We ran r2SCAN+rVV10 on PtSrH4 (Immm, no. 71) and found that its shear modulus μ is 21 GPa and its Young's modulus is 54 GPa.
When high-pressure orthorhombic FeP4 is calculated with r²SCAN, the shear modulus μ is 131 GPa and the Young's modulus is 303 GPa.
When Bi2Sn3Pt4Hf3Sc2CaTe (P-4m2, no. 115) is calculated with r²SCAN, the mean atomic volume is 23.9 Å3/atom.
When Sr3CaCo4N4 (Pmmm) is calculated with r²SCAN, the net magnetic moment μ is 0.00 μ_B/atom.
When AlSr2LiSi2 (Ibam, no. 72) is calculated with r2SCAN with spin-orbit coupling, the E_inv (r2SCAN, negative for inverted bands) is 0.09 eV.
We ran r2SCAN+rVV10 on PtNiS2Cl2 (P2/m, no. 10) and found that its mean atomic volume is 19.9 Å3/atom.
When PdRuAs6 (Pn-3, no. 201) is calculated with a learned potential, quasi-harmonic to first order, on a structure that the potential relaxed and DFT didn't, the coefficient of linear thermal expansion parallel to c at 300 K (machine learning force field) is 6.7 ppm/K.
When ScNdTe6 (Pm, no. 6) is calculated with r2SCAN+rVV10, the median-to-maximum ratio of the plasma frequencies along the three principal axes is 0.44, the planar-surface αs is 60 %, the visible light transmittance of a film 10 nm thick is 44 %, the plasmonic figure of merit −ε′/ε″ at 1064 nm is 0.00, the 1064 nm reflectivity is 46 % and the reflectance difference between polarizations at 1064 nm is 31 points.
When a (21-30)-oriented surface of hexagonal PbPt is calculated with r²SCAN, the electron work function is 4.29 eV.
We ran r2SCAN, for the best-conducting or the mean polarisation on LaSrC4 (I41/amd, no. 141) and found that its photon energy at which the interband ε2 reaches 1 for the best-conducting or the mean polarization is 0.49 eV and its ħω_p of the lowest plasmon (most conductive polarisation or polarisation average) is 1.92 eV.
We ran r²SCAN on GaAlI4 (C2/c) and found that its mass density is 3.93 g/cm³ and its energy of cohesion is 2.51 eV atom⁻¹.
When ordered Hg0.5Cd0.5Te (P3m1, no. 156) is calculated with r²SCAN, the mass density is 6.67 g/cm³, the decomposition energy (negative if stable) is 9 meV per atom and the energy of cohesion is 1.89 eV atom⁻¹.